crystal, symmetry, theory, mean phonon frequency (Ba) [cm-1], mean phonon frequency (Cu) [cm-1], mean phonon frequency (C) [cm-1], mean phonon frequency (O) [cm-1], mean phonon frequency (F) [cm-1]
hexagonal BaCu(CO3)F2, P63/m, r²SCAN, 92, 190, 1008, 518, 259